With MACE-MPA-0 (machine-learned potential), we obtain for the CoNiGeSi (010) surface in P2_1/m, No. 11 (6.5 Å thin film) a surface formation energy of 1.70 J m⁻². Calculations on the alpha-Bi (11-20) surface (6.9 Å thin film) with DFT-PBE yield an electron affinity (EA) of 4.26 eV.